At the HSE06 hybrid DFT level, CaLaNb2O3N3 (Pm) shows a calculated least direct gap of 2.61 eV, a calculated band gap with spin-orbit coupling of 2.61 eV, a density of 5.84 g/cm³ and an energy above competing phases of 36 meV/atom.